At the LDA level, IrNi3Ge2Si2 (Amm2, orthorhombic) shows a calculated bandgap energy of 0.0 eV.
According to LDA, AlHBrI (P-3m1, trigonal) has a volume per atom of 19 A^3/atom.